SiNF (#31) by r2SCAN+rVV10 shifted to the HSE06 gap → onset of direct absorption at 1 per μm 7.59 eV, theoretical onset above band gap 0.73 eV, onset of direct absorption at 10 per μm 8.30 eV, direct absorption at 589 nm 0.00 per μm, efficiency of an ideal solar cell 0.5 μm thick by direct absorption 0.0 %
C13H19NO4 (P21) by r2SCAN+rVV10 shifted to the HSE06 gap → onset of direct absorption at 1 per μm 4.88 eV, theoretical onset above band gap 0.04 eV, onset of direct absorption at 10 per μm 5.80 eV, direct absorption at 589 nm 0.00 per μm, efficiency of an ideal solar cell 0.5 μm thick by direct absorption 0.0 %
KCdAsBr6 (#149) by r2SCAN+rVV10 shifted to the HSE06 gap → onset of direct absorption at 1 per μm 3.81 eV, theoretical onset above band gap 0.01 eV, onset of direct absorption at 10 per μm 3.90 eV, direct absorption at 589 nm 0.00 per μm, efficiency of an ideal solar cell 0.5 μm thick by direct absorption 0.2 %
Cs4AuI3 (#65) by r2SCAN+rVV10 shifted to the HSE06 gap → onset of direct absorption at 1 per μm 4.04 eV, theoretical onset above band gap 0.05 eV, onset of direct absorption at 10 per μm 4.06 eV, direct absorption at 589 nm 0.00 per μm, efficiency of an ideal solar cell 0.5 μm thick by direct absorption 0.0 %
Ca4PrO(BO3)3 (#8) by r2SCAN shifted to the HSE06 gap (remark: 4f levels left out) → onset of direct absorption at 1 per μm 6.69 eV, theoretical onset above band gap 0.60 eV, onset of direct absorption at 10 per μm 7.03 eV, direct absorption at 589 nm 0.00 per μm, efficiency of an ideal solar cell 0.5 μm thick by direct absorption 0.0 %
C11H10O2 (#4) by r2SCAN+rVV10 shifted to the HSE06 gap → onset of direct absorption at 1 per μm 3.57 eV, theoretical onset above band gap 0.22 eV, onset of direct absorption at 10 per μm 3.61 eV, direct absorption at 589 nm 0.00 per μm, efficiency of an ideal solar cell 0.5 μm thick by direct absorption 0.9 %
Ac3FeGa2O9 (#164) by r2SCAN+U shifted to the HSE06 gap → onset of direct absorption at 1 per μm 4.05 eV, theoretical onset above band gap 0.59 eV, onset of direct absorption at 10 per μm 4.58 eV, direct absorption at 589 nm 0.00 per μm, efficiency of an ideal solar cell 0.5 μm thick by direct absorption 0.1 %
CaSc2TiO6 (#146) by r2SCAN shifted to the HSE06 gap → onset of direct absorption at 1 per μm 5.24 eV, theoretical onset above band gap 0.04 eV, onset of direct absorption at 10 per μm 5.30 eV, direct absorption at 589 nm 0.00 per μm, efficiency of an ideal solar cell 0.5 μm thick by direct absorption 0.0 %
C7H7N5S (C2/c) by r2SCAN+rVV10 shifted to the HSE06 gap → onset of direct absorption at 1 per μm 3.20 eV, theoretical onset above band gap 0.01 eV, onset of direct absorption at 10 per μm 3.31 eV, direct absorption at 589 nm 0.00 per μm, efficiency of an ideal solar cell 0.5 μm thick by direct absorption 2.8 %
Nd2MgTiO6 (P21/c) by r2SCAN shifted to the HSE06 gap (remark: 4f levels left out) → onset of direct absorption at 1 per μm 5.15 eV, theoretical onset above band gap 0.11 eV, onset of direct absorption at 10 per μm 5.30 eV, direct absorption at 589 nm 0.00 per μm, efficiency of an ideal solar cell 0.5 μm thick by direct absorption 0.0 %
SrPbBr4 (#12) by r2SCAN shifted to the HSE06 gap+SOC → onset of direct absorption at 1 per μm 3.47 eV, theoretical onset above band gap 0.08 eV, onset of direct absorption at 10 per μm 3.88 eV, direct absorption at 589 nm 0.00 per μm, efficiency of an ideal solar cell 0.5 μm thick by direct absorption 1.3 %
La2InSbO7 (Imma) by r2SCAN shifted to the HSE06 gap → onset of direct absorption at 1 per μm 4.56 eV, theoretical onset above band gap 0.73 eV, onset of direct absorption at 10 per μm 5.30 eV, direct absorption at 589 nm 0.00 per μm, efficiency of an ideal solar cell 0.5 μm thick by direct absorption 0.0 %
K2Na3TlCl6 (#12) by r2SCAN+rVV10 shifted to the HSE06 gap → onset of direct absorption at 1 per μm 5.02 eV, theoretical onset above band gap 0.40 eV, onset of direct absorption at 10 per μm 5.20 eV, direct absorption at 589 nm 0.00 per μm, efficiency of an ideal solar cell 0.5 μm thick by direct absorption 0.0 %
MgMnBr4 (#10) by r2SCAN+U+rVV10 shifted to the HSE06 gap → onset of direct absorption at 1 per μm 5.09 eV, theoretical onset above band gap 0.62 eV, onset of direct absorption at 10 per μm 5.85 eV, direct absorption at 589 nm 0.00 per μm, efficiency of an ideal solar cell 0.5 μm thick by direct absorption 0.0 %
Na2Mn2Se3 (C2/c) by r2SCAN shifted to the HSE06 gap → onset of direct absorption at 1 per μm 3.09 eV, theoretical onset above band gap 0.10 eV, onset of direct absorption at 10 per μm 3.42 eV, direct absorption at 589 nm 0.00 per μm, efficiency of an ideal solar cell 0.5 μm thick by direct absorption 3.5 %
Ca2SiO4 (#11) by r2SCAN shifted to the HSE06 gap → onset of direct absorption at 1 per μm 6.53 eV, theoretical onset above band gap 0.08 eV, onset of direct absorption at 10 per μm 7.62 eV, direct absorption at 589 nm 0.00 per μm, efficiency of an ideal solar cell 0.5 μm thick by direct absorption 0.0 %